r2SCAN meta-GGA predicts that rhombohedral In4Ni2Mg(11-20) (space group R-3m, rhombohedral) (10.7 Å film) has a surface formation energy of 0.9 J/m^2.